According to r2SCAN+rVV10, CuGaMgSe3 in No. 8 has a calculated density of 4.74 g/cm^3, an energy relative to the most stable decomposition products of 42 meV per atom and a cohesive energy of the solid of 3.67 eV per atom. According to r2SCAN+rVV10, the (110) surface of In4AsP3 in I-42m has a specific surface energy of 0.8 J m-2. At the a learned potential level, MgNi3Si2 in No. 194 (pair: Mg Si) shows an energy cost of the most favorable two-atom site exchange from a machine learning interatomic potential, in cells relaxed by that potential and not by DFT of 1.74 eV and an energy above the parent crystal of the most favorable other chemical ordering, from a machine-learning interatomic potential in cells optimized by it and not by DFT (smallest cells, or any if clearly below the parent) of 115 meV per atom. According to DFT-r2SCAN, Na2ZnSi2O6 in C2/c has a TDDFT absorption depth at 30.4 nm of 23.1 nm, a TDDFT absorption depth at 58.4 nm of 11.2 nm, a TDDFT reflectance at 30.4 nm of 0.45 % and a TDDFT reflectance at 58.4 nm of 5.4 %. According to r2SCAN+rVV10, Ba5CrN5 in No. 12 has a bulk modulus K of 38 GPa. According to DFT-HSE06, defect chalcopyrite ZnGa2Te4 in I-4 has an assured HSE06 electron DOS effective mass of 0.41 mₑ. At the a fit to the RPA's screening (on r2SCAN's bands) level, Ag2SiTe4Zn in No. 82 shows an inverse screening length of 1.17 Å⁻¹. According to r2SCAN+rVV10, S5Sb3Tl(12-1) in No. 14 has a specific surface energy of 0.3 J m-2. According to r2SCAN+rVV10, Al4MnS8Zn in No. 81 has a mean atomic volume of 21 Å³/atom. According to r2SCAN, for the best-conducting or the mean polarisation, Sc2Sn5 in No. 59 has an energy of the lowest-lying plasmon mode for the most conducting or the mean polarization of 14.26 eV. According to DFT-r2SCAN, CuRb2TaTe4 in No. 70 has a calculated density of 5.09 g/cm^3, an energy relative to the most stable decomposition products of 5 meV per atom and a cohesive energy of the solid of 3.58 eV per atom. At the DFT-r2SCAN level, AlCa2NbO6 in No. 14 shows a calculated density of 4.45 g/cm^3, an energy relative to the most stable decomposition products of -25 meV per atom and a cohesive energy of the solid of 6.40 eV per atom.